MgCaNi₂P₂ [P3̄m1] by DFT-PBEsol => resistivity times mean free path, ρλ (in the basal plane) 11.21 10⁻¹⁶ Ω m², resistivity times mean free path, ρλ (along c) 17.48 10⁻¹⁶ Ω m², Poisson's ratio (Hill average) 0.257, longitudinal speed of sound in a polycrystal 6.372 km/s, transverse speed of sound in a polycrystal 3.643 km/s, elastic Debye temperature 489.8 K
ordered Hf₀.₅Ti₁.₅Pd [P4mm] by DFT-PBEsol => resistivity times mean free path, ρλ (in the basal plane) 10.66 10⁻¹⁶ Ω m², resistivity times mean free path, ρλ (along c) 16.91 10⁻¹⁶ Ω m², Poisson's ratio (Hill average) 0.323, longitudinal speed of sound in a polycrystal 5.096 km/s, transverse speed of sound in a polycrystal 2.607 km/s, elastic Debye temperature 342.3 K